Simulation summary

Task: estimate the transition-state theory on rev-vdW-DF2//r²SCAN+rVV10 result for the reaction Hf(NMe2)4 → Hf(NMe2)3* + NMe2* (Hf(NMe2)4 = tetrakis(dimethylamido)hafnium) at a full inhibitor layer of aniline (bound by aniline + OH* → C6H6N* + H2O; 4.6 per nm²), less one molecule per cell, on m-HfO2(-111) with surface hydroxyls present as bridging OH (2.3 nm⁻²) and terminal OH (2.3 nm⁻²) (1.31 nm² cell, gas at 10 Pa) (remark: not checked against measurements; from a constrained structure, not a true saddle; the final products' energy is unknown; with estimated vibrations).
Answer: log10 of the net rate per site in s⁻¹ at 150 °C, ignoring competing reactions -55.0, log10 of the net rate per site in s⁻¹ at 250 °C, ignoring competing reactions -46.2 and log10 of the net rate per site in s⁻¹ at 350 °C, ignoring competing reactions -40.2